Computed values

| formula | space group | case | theory | N–N bond length at the defect [Å] |
|---|---|---|---|---|
| cubic Y2O3 | Ia-3 | N on O's site next to N on O's site, charge +4, C1 symmetry | HSE06 at r2SCAN's lattice | 1.109 |